When a F dopant on an O site (FO) (next to 2 Al and 1 Pt) in tetragonal AlPtO4 in I41md (1 in 16) is calculated with r2SCAN+D3(BJ), the density of states within about 0.4 eV of the Fermi energy is 0.404 states/eV per atom.
When orthorhombic WNb2TaSe8 in Imm2 is calculated with r²SCAN (remark: doubtful: the cell's symmetry or starting geometry may have kept it from a lower structure), the density of states within about 0.4 eV of the Fermi energy is 0.566 states/eV per atom.
When trigonal PtZrHfTe6 in P3m1 is calculated with optB88-vdW, the density of states within about 0.4 eV of the Fermi energy is 0.266 states/eV per atom.
We ran HSE12s on Li substituting for Pd (site 1 of 2) in D022 NbPd3 in I4/mmm (6.67% Li) and found that its density of states within about 0.4 eV of the Fermi energy is 0.397 states/eV per atom.
We ran r²SCAN on monoclinic Zn2Pt3La2 in P21/m and found that its density of states within about 0.4 eV of the Fermi energy is 0.493 states/eV per atom.
When a neutral missing Ni atom (VNi) (site 3 of 5) in tetragonal Ni14MnAs in P4/mmm (32-atom cell) is calculated with r2SCAN+rVV10, the density of states within about 0.4 eV of the Fermi energy is 0.970 states/eV per atom, the spin polarization near E_F is -63.50 %, the cell spin magnetic moment is 24.55 μ_B and the maximum site-projected spin moment is 3.646 μ_B.
When an Ir dopant on a Co site (IrCo) (site 4 of 4) in hexagonal Co3Fe2 in P-6m2 (16.7% Ir) is calculated with optB86b-vdW, the density of states within about 0.4 eV of the Fermi energy is 1.522 states/eV per atom, the spin polarization near E_F is -18.84 %, the cell spin magnetic moment is 17.55 μ_B and the maximum site-projected spin moment is 2.435 μ_B.
When tetragonal HfTe in P4/nmm is calculated with OFR2, the density of states within about 0.4 eV of the Fermi energy is 0.653 states/eV per atom.
We ran r²SCAN on Nb3VN4 in P3m1 and found that its density of states within about 0.4 eV of the Fermi energy is 0.448 states/eV per atom.
When a neutral missing Bi atom (VBi) in tetragonal Bi4Sc5Te in I4/m (30-atom cell) is calculated with N12, the density of states within about 0.4 eV of the Fermi energy is 0.497 states/eV per atom.
We ran GGA-PBEsol on an In dopant on an Al site (InAl) in tetragonal AlMnSi in P4/nmm (1 in 8) and found that its density of states within about 0.4 eV of the Fermi energy is 0.554 states/eV per atom, its spin polarization near E_F is -38.82 %, its cell spin magnetic moment is 11.99 μ_B and its maximum site-projected spin moment is 1.715 μ_B.
We ran GGA-PBEsol on a neutral La-on-Ba antisite (LaBa) in trigonal Fe3LaBa2O9 in P-3m1 (45-atom cell) and found that its density of states within about 0.4 eV of the Fermi energy is 0.356 states/eV per atom, its spin polarization near E_F is -49.21 %, its cell spin magnetic moment is 29.47 μ_B and its maximum site-projected spin moment is 2.707 μ_B.
We ran HSE on CdPt2Ga in Fmmm and found that its density of states within about 0.4 eV of the Fermi energy is 0.218 states/eV per atom.
We ran HSEsol on Ta3Sn in Pm-3n and found that its density of states within about 0.4 eV of the Fermi energy is 0.752 states/eV per atom.
We ran GGA-PBEsol on tetragonal PbWHf2 in P4/mmm and found that its density of states within about 0.4 eV of the Fermi energy is 0.510 states/eV per atom.
We ran WC on hexagonal Cu6TaTi2 in P6/mmm and found that its density of states within about 0.4 eV of the Fermi energy is 0.557 states/eV per atom.
When monoclinic Sc6Te5 in C2/m is calculated with r²SCAN, the density of states within about 0.4 eV of the Fermi energy is 0.900 states/eV per atom.
We ran r²SCAN on orthorhombic BiSn2Au6Sb3 in Amm2 and found that its density of states within about 0.4 eV of the Fermi energy is 0.392 states/eV per atom, its Voigt–Reuss–Hill shear modulus is 20.48 GPa, its isotropic Young's modulus in the Voigt–Reuss–Hill (VRH) scheme is 56.69 GPa, its mixing energy relative to Au3SnSb2 and Au3SnBi2 in the I4/mmm structure is 2.209 meV atom⁻¹, its ν_H is 0.384 and its aggregate compressional wave velocity V_P is 3.052 km s⁻¹.
We ran rev-vdW-DF2 on an Ir dopant on a Nb site (IrNb) in 2H-NbS2 (1 in 8) (remark: doubtful: the cells may differ in a second way, such as a distortion that only some of them made, so their differences needn't come from the stated change) and found that its density of states within about 0.4 eV of the Fermi energy is 0.397 states/eV per atom.
When a neutral Ti vacancy in TiNb2Al2 in P4/mbm (30-atom cell) is calculated with r²SCAN, the density of states within about 0.4 eV of the Fermi energy is 0.765 states/eV per atom.
We ran r²SCAN on tetragonal Mo8Ta in I4/mmm and found that its density of states within about 0.4 eV of the Fermi energy is 0.538 states/eV per atom.
When orthorhombic Cu4AgNi3 in Pmm2 is calculated with r²SCAN, the density of states within about 0.4 eV of the Fermi energy is 0.793 states/eV per atom, the spin polarization near E_F is -45.20 % and the maximum site-projected spin moment is 0.526 μ_B.
When a neutral Ba vacancy in Ba2IrAgN in P4/mmm (30-atom cell) is calculated with optB88-vdW, the density of states within about 0.4 eV of the Fermi energy is 0.391 states/eV per atom.
We ran GGA-PBEsol on a Ni dopant on a Cu site (NiCu) in rhombohedral CuRh3Y2 in R-3m (1 in 4) and found that its density of states within about 0.4 eV of the Fermi energy is 0.747 states/eV per atom.